DFT results

| formula | symmetry | method | remark | result |
|---|---|---|---|---|
| GeTaSi2C3Sn | #8 | hybrid DFT (HSE06) | - | lowest optical-branch frequency at the BZ center (negative for an imaginary mode) 115.4 cm⁻¹ |
| Sn3Si2 | I41/amd | HISS | without LO-TO splitting | top zone-centre optical mode 415 cm⁻¹ |
| CaMgHfZrN4 | #10 | DFT (r2SCAN) | - | directional harmonic mean hole mass ⟨1/mh*⟩⁻¹ 0.429 m0; maximum zone-centre phonon frequency ω_max of the modelled cell 672.4 cm⁻¹; mixing enthalpy with respect to P2/m Mg2HfZrN4 and P2/m Ca2HfZrN4 42.07 meV/atom |
| dinickel phosphide | #225 | PET-OMat-S (machine-learned potential) | - | lowest optical-branch frequency at the BZ center (negative for an imaginary mode) 228.8 cm⁻¹ |